Simulation summary

Q: What does a mean-field microkinetic model on optB88-vdW//rev-vdW-DF2 (worse than guessing on published processes) give for thermal ALD of Ir on Ir(211) from IrF6, then CH3OH (doses: 10 Pa for 2 s then 100 Pa for 10 s, with 5 s purges) (remark: this model missed its lab check; every site acts as a step edge in the model; etching; that may be false, as this functional puts deposition too far uphill; not yet steady)?
A: The net areal density of Ir atoms added per cycle at 200 °C is -2.8 atoms/nm².